First-principles data

crystal & system & theory & remark & Ar–F nearest-neighbour bond length for charge +2 [Å] \\
\hline
alpha-aluminum fluoride & Ar_i & DFT (r2SCAN) & this charge state isn't settled & 2.25 \\